- rearranged form of amorphous InGaZnO4 with OH, recoil ejection of In from the surface, kick along the outward normal to the In atom, which has 6 In-O bonds to the surface and lies 2.19 Å below the highest atom, 1.16 nm² cell at 0 K, one trajectory after a recoil of 10.3 eV, the departing fragment being the kicked atoms with any ligands that hung on them, less any that have broken away: r2SCAN molecular dynamics (remark: may be off, as the trajectory didn't conserve energy well; a learned potential made the glass) force opposing the fragment's departure at 181.18 fs -1.07 eV/Å, force opposing the fragment's departure at 238.18 fs -0.80 eV/Å, force opposing the fragment's departure at 289.18 fs 0.68 eV/Å
- chlorine-modified reconstructed m-HfO2(001), with O replaced by 2 Cl (2.8 per 100 Å²), recoil ejection of HfCl from the surface, kick along the outward normal to the group HfCl as a whole with ligands that it shared with its neighbours, which has 4 Hf-O, 1 Hf-Cl and 1 Cl-Hf bonds to the surface and whose Hf lies 3.39 Å below the highest atom, 1.06 nm² cell at 0 K, one trajectory after a recoil of 17.78 eV, the departing fragment being the kicked atoms with any ligands that hung on them, less any that have broken away: r2SCAN molecular dynamics (remark: may be off, as the trajectory didn't conserve energy well) force opposing the fragment's departure at 141.91 fs 0.34 eV/Å, force opposing the fragment's departure at 174.72 fs -0.17 eV/Å, force opposing the fragment's departure at 204.72 fs 0.04 eV/Å, force opposing the fragment's departure at 237.72 fs -0.77 eV/Å, force opposing the fragment's departure at 267.72 fs 1.65 eV/Å, force opposing the fragment's departure at 305.36 fs 0.28 eV/Å